LiBaF3 (Pm-3m) was studied in an optimally tuned hybrid (PBE-based, with a spin-orbit correction), where its computed excess of the least direct gap over the band gap, by the optimally tuned hybrid equals 0.00 eV.

orthorhombic lithium tetrathioantimonate (Li3SbS4) (Pmn21) was studied in r2SCAN+rVV10, where its density equals 2.61 g/cm³, its energy above competing phases equals -22 meV/atom and its cohesive energy equals 3.48 eV/atom.

Within DFT (r2SCAN), rhombohedral BeSiF6 (R-3) is found to have a volume of 9.2 Å³ per atom.

orthorhombic Lu2Ba2O5 (Pmma) was studied in hybrid DFT (HSE06), where its computed band gap equals 3.53 eV.

Within hybrid DFT (HSE06), wurtzite magnesium telluride is found to have a magnetic moment of 0.00 μB per atom.

tetragonal RuFeO4 (I41md) was studied in PBE, unrelaxed, where its mean altermagnetic splitting in PBE equals 0.101 eV, its largest altermagnetic splitting in PBE equals 0.65 eV, its spin polarisation of a current along its best direction in PBE equals 41 % and its largest site moment in PBE equals 3.03 μB.

orthorhombic Cu2Co3LaAs3 (Cmcm) (spin polarization neglected) was studied in DFT (r2SCAN), where its density equals 8.16 g/cm³, its cohesive energy equals 4.20 eV/atom and its states at Fermi level equals 0.62 per eV per atom.

beta-PtI2 (P21/c) was studied in hybrid DFT (HSE06), where its computed least direct gap equals 2.01 eV.